Calculated properties

Ga4 Ni6 Y1 (space group No. 187) by r²SCAN → L* 79, CIELAB a* 1, b* value 13, metric chroma C*ab 13
Br6 Ca1 Cs1 Dy1 (space group No. 163) by r2SCAN+rVV10 → energy spacing of the two uppermost valence bands 0.00 eV
bismuthyl fluoride (BiOF) (space group No. 57) by r²SCAN → energy spacing of the two uppermost valence bands 0.28 eV
Tb2O2Se (space group P-3m1) by r²SCAN → ab-plane hole mass 0.56 m₀, hole effective mass along the c axis 4.0 m₀
Cu1 Nb2 O9 Sr3 (space group No. 12) by r2SCAN shifted to the HSE06 gap → n∞ 2.00, high-frequency dielectric constant 3.98, index of refraction at 589 nm 2.03, birefringence in the long-wavelength limit 0.053, birefringence at a wavelength of 589 nm 0.061, Vd 40
C22H24O2 (space group P-1) by r2SCAN+rVV10 shifted to the HSE06 gap → n∞ 1.79, high-frequency dielectric constant 3.20, index of refraction at 589 nm 1.86, birefringence in the long-wavelength limit 0.403, birefringence at a wavelength of 589 nm 0.489, Vd 15
Cs3 O8 P2 Y1 (space group No. 4) by r2SCAN shifted to the HSE06 gap → n∞ 1.63, high-frequency dielectric constant 2.65, index of refraction at 589 nm 1.64, birefringence in the long-wavelength limit 0.007, birefringence at a wavelength of 589 nm 0.007, Vd 63
Ni2SnAs (space group Pmmn) by r²SCAN → nickel 3d occupation number per atom 8.9, nickel 3d band centre (filled states only, Fermi level at zero) -2.29 eV, tin 5s occupation number per atom 1.5, tin 5s band centre (filled states only, Fermi level at zero) -7.74 eV, tin 5p occupation number per atom 2.7, tin 5p band centre (filled states only, Fermi level at zero) -3.73 eV